DFT results

compound; space group; system; method; density of states within about 0.4 eV of the Fermi energy [states/eV per atom]
Ag2Ga3Al6 intermetallic; R-3m; mercury dopant on a gallium site (HgGa) (site 1 of 2), 1 in every 12 substituted; PBEsol; 0.354